Ga dangling bond (backed by two As and one O) with an added S near the Al2O3/cation-terminated In0.5Ga0.5As(001) interface, 0.4 Å into the In0.5Ga0.5As from interface 1, the upper cation-terminated (001) face of In0.5Ga0.5As against Al2O3; HSE06 (remark: one site in one model; the site was built around H, so may be tight; a lower structure may be missing; the passivant also bonds to other atoms; not checked against measurements); passivation reaction energy (negative if exothermic) exchanging atoms with orthorhombic S8 (Fermi level at mid-gap of In0.5Ga0.5As) -0.55 eV; passivation reaction energy (negative if exothermic) from H2S, releasing H2 (Fermi level at mid-gap of In0.5Ga0.5As) -0.12 eV
a Si dangling bond (backed by three Si) with added S near the interface of SiO2 on Si0.75Ge0.25(001) strained to Si, 0.8 Å into the Si0.75Ge0.25 from interface 2; HISS (remark: one site in one model; the site was built around H, so may be tight; a lower structure may be missing; the passivant also bonds to other atoms; the defect moves or rebonds away from this site; a nearby site is lower; not checked against measurements); passivation reaction energy (negative if exothermic) exchanging atoms with orthorhombic S8 (Fermi level at mid-gap of Si0.75Ge0.25) -1.14 eV; passivation reaction energy (negative if exothermic) from H2S, releasing H2 (Fermi level at mid-gap of Si0.75Ge0.25) -0.64 eV